First-principles data

1. free-standing (110) film of 8 cation layers cut from zinc blende (F-43m) AlN, indexed on a 4.4 × 4.4 × 4.4 Å cell, bare: r2SCAN+rVV10 (remark: not checked against measurements) mean cation–N bond length for 3-coordinate N at the surface 1.81 Å, mean QTAIM charge of surface N with 3 nearest-neighbour cations -2.34 e